Computed values

crystal, symmetry, system, theory, atomic volume [Å3/atom]
Nb3PtRh2, P4/mmm, -, r2SCAN, 16
BaSrZn2In2, Cm, -, r2SCAN, 28
LiPbRhZr, F-43m, -, r2SCAN, 17
MgZn2Se3, P-3m1, -, MACE-MPA-0 (machine-learned potential), 20
Co2MgSc3, P4/mmm, -, r2SCAN, 18
AgMgY2, P4/mmm, -, PBEsol, 25
AsGa3N2, P3m1, -, PBEsol, 15
AgNb2Ru, P4/mmm, -, r2SCAN+rVV10, 16
BaFNaS, P4/nmm, +1.2% axial strain in the [001] direction, r2SCAN, 23
Al2Ga2N3Sb, C2, -, r2SCAN, 14
Bi2In2S5O, P1, -, PBEsol, 23
IrRuSi2Sr, I-4m2, -, PET-OMat-S (machine-learned potential), 18